DFT results

Calculations on interstitial Mn (Mn_i) diffusion in cubic BAs (F-43m) (path: the lowest for long-range travel, charge 0) with r²SCAN (remark: not checked against measurements) yield an activation energy for migration under hydrostatic strain, volume change -1.5% of 1.899 eV, an activation energy for migration under hydrostatic strain, volume change +1.5% of 1.753 eV, a lowest migration barrier over all orientations under -2% biaxial strain in the (001) plane of 1.919 eV, a lowest migration barrier over all orientations under +2% biaxial strain in the (001) plane of 1.626 eV, a diffusion barrier for the most favourable orientation under uniaxial [110] loading, strain -1% of 1.808 eV and a diffusion barrier for the most favourable orientation under uniaxial [110] loading, strain +1% of 1.728 eV.
With r²SCAN, we obtain for Rh incorporated on the In sublattice in zinc-blende InP (F-43m) (net spin moment: 2 μB for charge 0, 3 μB for charge -1) (remark: the spin is unsure) a mass-weighted lattice relaxation ΔQ between the 0 and -1 charge states of 2.29 amu^½ Å and a max. atomic displacement, 0/-1 of 0.10 angstrom.